| formula | case | method | remark | log10 of the unblocked reaction probability per gas-surface encounter at 300 °C (no blocking by the layer) |
|---|---|---|---|---|
| reaction CH3OH* → CH3* + OH* on Ru(10-15) precovered with 2.2 tmm per nm² | 1.35 nm² cell, tmm: trimethylenemethane | harmonic transition-state theory on RPBE//rev-vdW-DF2 | the layer has a lower arrangement that the search missed; counts from the reactant's rearranged layer; the search may have missed a lower arrangement of the layer | -16.4 |
| the reaction HCOOH* → HCOO* + H* on Mo(110) precovered with 4.5 N(CH3)2 per nm² | 1.12 nm² cell | harmonic transition-state theory on optB88-vdW//rev-vdW-DF2 | the same calculation in rev-vdW-DF2 missed its lab check on clean surfaces' barriers; the barrier may be too high, as the path starts above the reactants' lowest state; the layer rearranges into a higher form than its reference, and a lower one may exist; any barrier to entering the layer is left out | 0.0 |
| HCOOH(ad) → HCOO(ad) + H(ad) on Cp/Rh(211) (Cp precoverage 1.7 × 10¹⁴ cm⁻²) | slab cell with a surface area of 1.78 nm² | harmonic transition-state theory on r2SCAN+rVV10//rev-vdW-DF2 | the same calculation in rev-vdW-DF2 missed its lab check on clean surfaces' barriers; the search may have missed a lower arrangement of the layer; any barrier to entering the layer is left out; the slab's lower magnetic state isn't used | 0.0 |